formula  space group  functional  lowest optical phonon at the zone centre (negative if imaginary) [cm⁻¹]
C₂SiTa₂Ti  I4mm, #107  MACE-MPA-0 (machine-learned potential)  71.38